Simulation summary

Q: What does r2SCAN give for the (110) surface of Lu2Zr2O7 (C2/m) (5.4 Å film)?
A: The surface energy is 1.3 J/m2.

Task: estimate the HISS result for rhombohedral Sc₄Ag₂CuAl(11-20) (R-3m) (film 4.7 angstroms in thickness) (remark: doubtful: it includes the strain energy of another functional's geometry).
Answer: surface energy 1.3 J/m2

Task: estimate the PET-MAD-S 1.6 (machine-learned potential) result for CrSi2-type NbGe₂(0001) (film 6.8 angstroms in thickness).
Answer: surface energy 1.8 J/m2

Q: What does PBEsol give for orthorhombic BaMgSnAs₂(100) (Cmc2₁) (film 6.8 angstroms in thickness)?
A: The surface energy is 0.7 J/m2.

Task: estimate the r2SCAN+SOC result for orthorhombic PdGe(110) (film 4.5 angstroms in thickness) (remark: doubtful: it includes the strain energy of another functional's geometry).
Answer: surface energy 1.2 J/m2

Q: What does SOGGA give for cubic Mn₂FeGa(110) (Fm-3m) (film 8.2 angstroms in thickness) (remark: doubtful: it includes the strain energy of another functional's geometry)?
A: The surface energy is 2.4 J/m2.

Q: What does PBEsol+D3(BJ) give for cubic double perovskite Cs₂KInCl₆(110) (film 15.4 angstroms in thickness) (remark: doubtful: it includes the strain energy of another functional's geometry)?
A: The surface energy is 0.3 J/m2.

Task: estimate the PBEsol result for L12 TaIr₃(311) (film 4.7 angstroms in thickness).
Answer: surface energy 3.5 J/m2

Task: estimate the MS1 result for trigonal Ta₂NbC₃(10-10) (P-3m1) (film 8.2 angstroms in thickness) (remark: doubtful: it includes the strain energy of another functional's geometry).
Answer: surface energy 3.2 J/m2

Task: estimate the HSEsol result for rhombohedral Ba₂Pt₆GeAs(11-20) (R-3m) (film 6.7 angstroms in thickness) (remark: doubtful: it includes the strain energy of another functional's geometry).
Answer: surface energy 1.0 J/m2

Task: estimate the PBEsol result for the (0001) surface of Au2Sb (P63/mmc) (17.1 Å film).
Answer: surface energy 1.3 J/m2

Task: estimate the r2SCAN result for hexagonal AuRhO₂(10-10) (P6₃/mmc) (film 8.0 angstroms in thickness).
Answer: surface energy 1.2 J/m2

Task: estimate the PBEsol result for the (11-20) surface of Hf2CSn (R3m) (6.6 Å film).
Answer: surface energy 2.3 J/m2

Q: What does PET-OMat-S (machine-learned potential) give for rhombohedral MoPd₃(11-20) (R-3m) (film 6.9 angstroms in thickness)?
A: The surface energy is 1.8 J/m2.

Task: estimate the optB88-vdW result for trigonal MgScIr₂Ga₂(11-20) (P-3m1) (film 6.5 angstroms in thickness) (remark: doubtful: it includes the strain energy of another functional's geometry).
Answer: surface energy 1.7 J/m2

Task: estimate the vdW-DF2 result for tetragonal BaWFeP₂(100) (I-4m2) (film 5.8 angstroms in thickness).
Answer: surface energy 1.2 J/m2

Q: What does HSE06 give for rhombohedral Co₂Pd₂Ni(11-20) (R3m) (film 6.5 angstroms in thickness) (remark: doubtful: it includes the strain energy of another functional's geometry)?
A: The surface energy is 1.2 J/m2.

Task: estimate the r2SCAN result for hexagonal Yb₃AuIn₃Ge₂(10-10) (P-62m) (film 12.6 angstroms in thickness).
Answer: surface energy 0.9 J/m2

Q: What does PBEsol give for tetragonal BaCaTe₄(100) (P4/nbm) (film 3.4 angstroms in thickness)?
A: The surface energy is 0.5 J/m2.

Q: What does PBEsol give for the (100) surface of Sc2Cu2Sn (P4/mbm) (10.6 Å film)?
A: The surface energy is 1.6 J/m2.

Task: estimate the N12 result for the (100) surface of Ta3Mo (C2/m) (4.6 Å film) (remark: doubtful: it includes the strain energy of another functional's geometry).
Answer: surface energy 2.9 J/m2

Task: estimate the r2SCAN result for the (101) surface of Nb5Ga3 (I4/mcm) (6.8 Å film).
Answer: surface energy 2.3 J/m2

Q: What does r2SCAN give for tetragonal Sc₅Sb₄S(100) (I4/mmm) (film 6.0 angstroms in thickness)?
A: The surface energy is 1.1 J/m2.

Task: estimate the HSE12 result for tetragonal ScRhAu₂(100) (I4/mmm) (film 3.9 angstroms in thickness) (remark: doubtful: it includes the strain energy of another functional's geometry).
Answer: surface energy 1.5 J/m2

Task: estimate the HISS result for tetragonal BaFe₂Si₂(101) (I4/mmm) (film 11.4 angstroms in thickness) (remark: doubtful: it includes the strain energy of another functional's geometry).
Answer: surface energy -1.4 J/m2

Task: estimate the LDA result for rhombohedral SnGe₃S₂Se₂(11-20) (R3m) (film 9.8 angstroms in thickness).
Answer: surface energy 0.5 J/m2

Task: estimate the PET-OMAD-S (machine-learned potential) result for monoclinic La₆BiSe₅(010) (C2/m) (film 19.5 angstroms in thickness).
Answer: surface energy 0.7 J/m2

Task: estimate the MACE-MPA-0 (machine-learned potential) result for cubic RhNiCuZn(110) (F-43m) (film 10.2 angstroms in thickness).
Answer: surface energy 1.5 J/m2

Q: What does PET-OMat-S (machine-learned potential) give for orthorhombic LaRuIn₄(001) (Pmma) (film 22.2 angstroms in thickness)?
A: The surface energy is 0.7 J/m2.

Q: What does r2SCAN give for tetragonal SrScP(100) (P4/nmm) (film 4.2 angstroms in thickness)?
A: The surface energy is 0.8 J/m2.

Task: estimate the HSE06 result for orthorhombic PtNi₅Al₆(010) (Cmmm) (film 12.3 angstroms in thickness) (remark: doubtful: it includes the strain energy of another functional's geometry).
Answer: surface energy 1.7 J/m2

Task: estimate the r2SCAN+rVV10 result for cubic WAl(001) (Fd-3m) (film 10.9 angstroms in thickness) (remark: doubtful: it includes the strain energy of another functional's geometry).
Answer: surface energy 3.0 J/m2